{"compound": "BaZnBiF", "space_group": "P4/nmm, no. 129", "method": "r²SCAN", "ΔHf [eV/atom]": -1.9}